O vacancy with added NH near the interface of amorphous La₂O₃ on amorphous SiO₂, 1.8 Å deep in a-La₂O₃, measured from interface 1 by HSE06 (remark: one site in one model; a metastable level; this method missed its lab check) => transition level above valence band of amorphous La2O3 (+1/0) 1.19 eV